## a-SiO₂ in the dried state (surface concentration of free OH: 1.4/nm²) with Si sites that are strained and exposed, reaction C4H9S* → C4H8 + SH* at a full inhibitor layer of butanethiol (bound by BuSH → C4H9S* + H*; 0.7 per nm²), slab cell with a surface area of 1.45 nm²
transition-state theory on optB88-vdW//r2SCAN+rVV10 results
remark: r2SCAN+rVV10 missed its lab check on layers' densities and losses; one patch of a glass that a learned potential made; the slab has a lower form
log10 of the site-normalized net reaction rate in s⁻¹ at 150 °C, with competing channels neglected: -11.8
log10 of the site-normalized net reaction rate in s⁻¹ at 250 °C, with competing channels neglected: -6.8
log10 of the site-normalized net reaction rate in s⁻¹ at 350 °C, with competing channels neglected: -3.4
log10 of the site-normalized net reaction rate in s⁻¹ at 450 °C, with competing channels neglected: -0.9

## NH₂/NH-terminated amorphous Si₃N₄ (4.3 NH₂/nm², 4.3 NH/nm²), reaction Mo(CO)6 → Mo(CO)5* + CO at a full inhibitor layer of butyltrihydroxysilane (bound by Si(nBu)(OH)3 + NH2* → SiC4H11O3* + NH3; 3.4 per nm²), lateral cell area 1.16 nm², under 10 Pa of gas
transition-state theory on ωB97M-V//r2SCAN+rVV10 results
remark: not checked against measurements; from a constrained structure, not a true saddle; its edge-sharing tetrahedra may be unusually reactive; one patch of a glass that a learned potential made; the final products' energy is unknown; the slab has a lower form; with estimated vibrations
log10 of the site-normalized net reaction rate in s⁻¹ at 150 °C, with competing channels neglected: -44.0
log10 of the site-normalized net reaction rate in s⁻¹ at 250 °C, with competing channels neglected: -35.6
log10 of the site-normalized net reaction rate in s⁻¹ at 350 °C, with competing channels neglected: -30.0